Calculated properties

Q: What does r2SCAN give for the (100) surface of ZrTiN (space group Pmn21) (4.7 Å film)?
A: The work function φ is 3.4 eV.

Q: What does HSE06 give for a thin film exposing the (100) face of CaMgPd intermetallic (approximately 14 Å thick, with Sn on the outermost Mg sites)?
A: The work function φ is 4.0 eV.

Task: estimate the optB88-vdW result for a (112̄0)-oriented surface of HgAsP (space group R3m, no. 160) (3.5 Å slab).
Answer: work function φ 4.5 eV

Q: What does HSE12s give for a (010)-oriented surface of La₂C₂O (space group C2/c, no. 15) (8.6 Å slab)?
A: The work function φ is 1.9 eV.

Task: estimate the PBEsol result for a (100) film of Ti2WB2 (about 9 Å thick (on the ordered crystal's own axes)).
Answer: work function φ 3.9 eV

Q: What does r2SCAN give for the (110) surface of Nb3Cu2 (space group I4/mmm) (9.2 Å film)?
A: The work function φ is 4.6 eV.

Q: What does PBEsol give for the (010) surface of CaIrO4 (space group P21/c) (10.3 Å film) (remark: doubtful: the cell isn't fully relaxed)?
A: The work function φ is 5.0 eV.

Task: estimate the PBEsol result for a (010)-oriented surface of Ag₃GaAl₂ intermetallic (space group Pmmn, no. 59) (13.1 Å slab).
Answer: work function φ 4.2 eV

Q: What does BEEF-vdW give for the (100) surface of Ti6RhNi5 (space group C2/m) (6.4 Å film)?
A: The work function φ is 4.1 eV.

Task: estimate the HISS result for a (100)-oriented surface of hafnium niobium titanium oxide HfNb₂TiO₈ (space group Imm2, no. 44) (10.1 Å slab) (remark: doubtful: a label or description may not fit the structure that was computed).
Answer: work function φ 3.9 eV

Task: estimate the PBEsol result for a thin film exposing the (010) face of Y₂ScRh₃ intermetallic (around 14 Å thick, {110} surface in the parent cubic setting, substitutional Co on the outermost Rh sites).
Answer: work function φ 3.3 eV

Task: estimate the r2SCAN+D3(BJ)-ATM result for a (112̄0)-oriented surface of Y₃Sb₂Se (space group P3̄m1, no. 164) (4.2 Å slab).
Answer: work function φ 3.3 eV

Q: What does r2SCAN give for a (100)-oriented surface of SrPdNiGa₅ intermetallic (space group Imm2, no. 44) (10.0 Å slab)?
A: The work function φ is 4.1 eV.

Task: estimate the PBEsol result for a (010)-oriented surface of double perovskite ReFeCa₂O₆ (8.3 Å slab) (remark: doubtful).
Answer: work function φ 4.1 eV

Task: estimate the r2SCAN result for a (010)-oriented surface of gold indium antimonide Au₃In₄Sb₂ (space group Immm, no. 71) (7.0 Å slab) (remark: doubtful: the cell's symmetry or starting geometry may have kept it from a lower structure).
Answer: work function φ 4.3 eV

Task: estimate the PBEsol result for the (11-20) surface of Y2TeS (space group R3m) (4.0 Å film).
Answer: work function φ 3.5 eV

Q: What does PBEsol give for the (11-20) surface of Mg2InN (space group R-3m) (4.8 Å film)?
A: The work function φ is 4.1 eV.

Q: What does r2SCAN give for a free-standing 2D crystal of SnTiSSe₃ (remark: doubtful)?
A: The work function φ is 6.0 eV.

Q: What does r2SCAN+SOC give for a (101̄0)-oriented surface of magnesium iridium antimonide Mg₂Ir₃Sb (space group P3̄m1, no. 164) (11.5 Å slab)?
A: The work function φ is 4.1 eV.

Q: What does LDA give for a (010)-oriented surface of AgIn₅ intermetallic (space group Cmmm, no. 65) (13.1 Å slab)?
A: The work function φ is 4.4 eV.

Q: What does r2SCAN give for a (001)-oriented surface of Co₂Pd₃Ni₄ intermetallic (space group C2/m, no. 12) (5.5 Å slab)?
A: The work function φ is 4.7 eV.

Task: estimate the r2SCAN result for a (110)-oriented surface of In₂SbTe (space group P4/mmm, no. 123) (9.1 Å slab) (remark: doubtful).
Answer: work function φ 4.4 eV

Task: estimate the HSE06 result for a (001)-oriented surface of MoRh₂ intermetallic (space group Pnma, no. 62) (8.2 Å slab).
Answer: work function φ 4.2 eV

Q: What does r2SCAN give for a (001)-oriented surface of Hf₂Ir intermetallic (space group I4/mmm, no. 139) (20.8 Å slab)?
A: The work function φ is 4.3 eV.